DFT results

r2SCAN+rVV10 run on C₁₆H₁₂CdN₆S₄ (space group #14) finished: G-modulus = 6.5 GPa, modulus of elasticity = 17.0 GPa, Poisson's ratio σ = 0.31, density = 1.82 g cm⁻³, hydrostatic bulk modulus = 14.9 GPa, universal anisotropy index (5G_V/GR + KV/KR − 6) = 1.0